Simulation summary

Within r2SCAN+rVV10, a wurtzite-phase ZnO(0001) film with top and bottom NiAl(110) electrodes shorted together (8 cation planes thick, CsCl-type NiAl strained to fit the film, abrupt single-domain model, at the interface that the polarization points away from) (remark: not checked against measurements) is found to have a surface density of contacts between the film's O and the electrode's Al of 11.1 per nm², a minimum d(O–Al) across the interface (film O, electrode Al) of 1.86 Å, a mean contact distance between the film's oxygen and the electrode's aluminum atoms of 1.92 Å, a surface density of contacts between the film's Zn and the electrode's Ni of 4.4 per nm², a minimum d(Zn–Ni) across the interface (film Zn, electrode Ni) of 2.74 Å and a mean contact distance between the film's zinc and the electrode's nickel atoms of 2.74 Å.

Within r2SCAN+rVV10, a shorted capacitor of polar (Pca21) Hf0.5Zr0.5O2 (001) on Ti-ended TiN(111) and under RuAl(110) (8 cation planes thick, ordered alloy, rock-salt TiN and CsCl-type RuAl strained to fit the film, abrupt single-domain model, polarization counted from cubic fluorite, polarized toward the top interface, at the interface that the polarization points toward) (remark: not checked against measurements; the film reconstructed here) is found to have a surface density of contacts between the film's O and the electrode's Al of 5.0 per nm², a minimum d(O–Al) across the interface (film O, electrode Al) of 1.82 Å, a mean contact distance between the film's oxygen and the electrode's aluminum atoms of 1.94 Å, a surface density of contacts between the film's O and the electrode's Ru of 5.0 per nm², a minimum d(O–Ru) across the interface (film O, electrode Ru) of 2.19 Å and a mean contact distance between the film's oxygen and the electrode's ruthenium atoms of 2.25 Å.